{"formula": "gallium(III) arsenide (GaAs)", "sg": "F-43m, #216", "case": "C_As at the (111) extrinsic stacking fault, charge state -1, relative to its bulk site on the lower-energy side of the polar fault", "xc": "PBEsol on rescaled r2SCAN geometries (VASP)", "remark": "not checked against measurements; uncertain by about 0.005 eV from the potential step across the fault", "site energy (1.2 Å from the fault's middle towards the cation face, in cubic stacking) [eV]": 0.023, "site energy (2.0 Å from the fault's middle towards the anion face, in hexagonal stacking) [eV]": 0.038, "site energy (5.3 Å from the fault's middle towards the anion face, in cubic stacking) [eV]": 0.019}
{"formula": "silicon carbide (SiC)", "sg": "P6_3mc, #186", "case": "substitutional B on the C site at the (4,4) quadruple Shockley stacking fault on the (0001) plane, 4H, Zhdanov indices toward the Si-face, defect charge -1, vs. its bulk cubic site on the low-energy side of the polar SF", "xc": "PBEsol on rescaled r2SCAN geometries (VASP)", "remark": "not checked against measurements; uncertain by about 0.01 eV from the potential step across the fault", "site energy (0.9 Å from the fault's middle towards the cation face, in hexagonal stacking) [eV]": 0.198, "site energy (1.6 Å from the fault's middle towards the anion face, in cubic stacking) [eV]": 0.134}
{"formula": "germanium (Ge)", "sg": "Fd-3m, #227", "case": "Zr substituting for Ge at the (111) coherent twin boundary, charge state 0, relative to its bulk site", "xc": "HSE06 on r2SCAN geometries (VASP)", "remark": "not checked against measurements; a lower structure may be missing", "site energy (1.2 Å from the fault's middle, in hexagonal stacking) [eV]": -0.095, "site energy (2.1 Å from the fault's middle, in cubic stacking) [eV]": -0.462}
{"formula": "silicon (Si)", "sg": "Fd-3m, #227", "case": "interstitial Pd atom at a coherent twin interface on the (111) plane, charge state 0, relative to its most stable bulk site", "xc": "HSE06 on r2SCAN geometries (VASP)", "remark": "not checked against measurements", "site energy (1.1 Å from the fault's middle, beside 6 Si) [eV]": -0.059}
{"formula": "aluminum (Al)", "sg": "Fm-3m, #225", "case": "osmium replacing aluminum at the intrinsic stacking fault on the (111) plane, referenced to the corresponding site in the bulk crystal", "xc": "PBEsol on rescaled r2SCAN geometries (VASP)", "remark": "not checked against measurements; the reference site may not be converged", "site energy (1.2 Å from the fault's middle, in hexagonal stacking) [eV]": 0.109, "site energy (3.5 Å from the fault's middle, in cubic stacking) [eV]": 0.157, "site energy (5.8 Å from the fault's middle, in cubic stacking) [eV]": -0.095}
{"formula": "GaP", "sg": "F-43m", "case": "C on P's site at the coherent twin boundary on (111), a rotation twin, charge -1, relative to its site in the bulk on the polar fault's lower-energy side", "xc": "r2SCAN (VASP)", "remark": "not checked against measurements; uncertain by about 0.005 eV from the potential step across the fault", "site energy (1.2 Å from the fault's middle towards the cation face, in hexagonal stacking) [eV]": 0.040, "site energy (2.0 Å from the fault's middle towards the anion face, in cubic stacking) [eV]": 0.019, "site energy (4.3 Å from the fault's middle towards the cation face, in cubic stacking) [eV]": 0.004, "site energy (5.1 Å from the fault's middle towards the anion face, in cubic stacking) [eV]": 0.002, "site energy (7.5 Å from the fault's middle towards the cation face, in cubic stacking) [eV]": 0.000}
{"formula": "indium(III) phosphide (InP)", "sg": "F-43m, #216", "case": "Ti substituting for In at the (111) coherent twin boundary, rotational twin, +1 charge state, energy zero at its bulk site on the lower-energy side of the polar interface", "xc": "PBEsol on rescaled r2SCAN geometries (VASP)", "remark": "not checked against measurements; uncertain by about 0.005 eV from the potential step across the fault", "site energy (1.3 Å from the fault's middle towards the anion face, in hexagonal stacking) [eV]": -0.035, "site energy (2.1 Å from the fault's middle towards the cation face, in cubic stacking) [eV]": -0.010}